[r²SCAN] rhombohedral LAO (space group R-3c): density = 6.51 g/cm³, energy above competing phases = -69 meV/atom, cohesive energy = 6.83 eV/atom [experiment: density = 6.532 g/cm³ (perovskite, from unit-cell volume)]
[dielectric-dependent PBE0] Ta0.7P0.3O2.5/GaN interface (remark: a learned potential made the glass): calculated insulator gap = 6.08 eV
[r2SCAN+rVV10] film of Au(111) on cubic CdSe(111)A, fit 4: shortest distance across = 2.49 Å, interface dipole = -0.0172 eV
[r2SCAN+rVV10 with HSE06 band edges] YCu5(10-10)/SnO2(101) stack, fit 2 (remark: this method failed a lab check: a barrier's change between two metals on one substrate): electron barrier = -0.506 eV, hole barrier = 3.36 eV
[r2SCAN+rVV10 with HSE06 band edges] film of InN(10-10) on c-BN(110): valence offset (film less substrate) = 0.807 eV, conduction offset (film less substrate) = -4.30 eV
[r²SCAN] Mo/CdTe(110): interface energy = 1.49 J/m²
[r2SCAN+rVV10] film of Ru5Si3(110) on Ge(110): shortest distance across = 2.44 Å, interface dipole = 0.218 eV
[r2SCAN+rVV10 with HSE06 band edges] film of ZnO(11-20) on AlInN2(100) [wurtzite (11-20)], fit 3: valence offset (film less substrate) = -0.757 eV, conduction offset (film less substrate) = -0.751 eV
[r2SCAN+rVV10] film of ThP(100) on Ge(110), fit 2: shortest distance across = 2.90 Å, interface dipole = -2.16 eV
[r2SCAN+rVV10 with HSE06 band edges] film of CsH(100) on Y6WO12(11-20): valence offset (film less substrate) = 0.928 eV, conduction offset (film less substrate) = -0.267 eV
[r2SCAN+rVV10 with HSE06 band edges] film of LiBr(100) on InGaP2(112) [zincblende (110)], fit 3: valence offset (film less substrate) = -2.12 eV, conduction offset (film less substrate) = 2.24 eV
[an estimate of the branch point (r2SCAN)] PbHg4Zn4Sn3O16 (space group P2): height of the branch point above the valence-band top = 2.22 eV
[r2SCAN+rVV10 with HSE06 band edges] I4/mmm MoSi2(001) on Fm-3m K2Te(110) (remark: this method failed a lab check: a barrier's change between two metals on one substrate): electron barrier = 0.909 eV, hole barrier = 1.87 eV
[r2SCAN+rVV10] Cr(110)/Ti2N(111) (anti-rutile type) interface: work of separation = 3.44 J/m², work of adhesion (at most twice the metal's surface energy) = 3.44 J/m², contact angle = 84.5 degrees, spacing = 2.02 Å
[r2SCAN+rVV10 with HSE06 band edges] film of LiBr(100) on CuAlS2(110): valence offset (film less substrate) = -1.96 eV, conduction offset (film less substrate) = 1.04 eV
[r2SCAN+rVV10 with HSE06 band edges] film of LiF(100) on ZnCN2(100): valence offset (film less substrate) = -3.78 eV, conduction offset (film less substrate) = 3.14 eV
[r²SCAN] Ba/SiGe(110): interface energy = -0.500 J/m²
[r2SCAN+rVV10] film of Ag(110) on CaO(100), fit 2: shortest distance across = 2.50 Å, interface dipole = 1.51 eV
[evGW0 from r2SCAN] La1 O6 Sc1 Si1 Sr1 (space group F-43m): least direct gap by evGW0 = 6.26 eV
[r2SCAN+rVV10 with HSE06 band edges] Mo3B2(100)/Ba3As2O8(01-12) stack (remark: this method failed a lab check: a barrier's change between two metals on one substrate): electron barrier = 1.78 eV, hole barrier = 4.49 eV
[r²SCAN] In1 Ti2 W1 (space group P4/mmm): net magnetic moment = 0.0 μB per atom
[r2SCAN+rVV10] film of TiAl3(101) on LiNbO2(0001): shortest distance across = 2.80 Å, interface dipole = 2.90 eV
[r2SCAN+rVV10] film of Ti5Se4(100) on AlN(11-20): shortest distance across = 2.04 Å, interface dipole = -0.282 eV
[r2SCAN+rVV10 with HSE06 band edges] film of ZnSnP2(101) on ScPO4(100): valence offset (film less substrate) = 3.63 eV, conduction offset (film less substrate) = -1.37 eV
[r2SCAN+rVV10] film of TiN(100) on Ir2P(100), fit 2: work of separation = 3.42 J/m², shortest distance across = 2.17 Å, contact potential = -2.23 eV
[r2SCAN+rVV10] film of trigonal SiO2(10-10) on SrCO3(101): work of separation = 1.85 J/m², shortest distance across = 1.70 Å, interface dipole = 3.54 eV
[a dielectric-dependent hybrid with spin–orbit coupling] CaSnO3/NaSbO3 on LSAT(001): hole barrier from the first layer into the second = 0.226 eV, calculated first layer's gap = 5.33 eV, calculated second layer's gap = 3.63 eV
[r2SCAN+rVV10] film of MgO(100) on RbErS2(0001): work of separation = 0.141 J/m², shortest distance across = 3.84 Å, interface dipole = 0.196 eV
[r²SCAN] Ta2Si/SiGe(001): interface energy = 1.36 J/m²
[r²SCAN] ReSi/Si(111): interface energy = 0.809 J/m²
[r2SCAN+rVV10 with HSE06 band edges] film of BiOI(001) on ScAlN2(010) [wurtzite (10-10)]: valence offset (film less substrate) = -1.54 eV, conduction offset (film less substrate) = -3.74 eV
[r2SCAN+rVV10 with HSE06 band edges] Pm-3m ZrRh3(100) on Fm-3m MgO(100) (remark: this method failed a lab check: a barrier's change between two metals on one substrate): electron barrier = 3.46 eV, hole barrier = 3.24 eV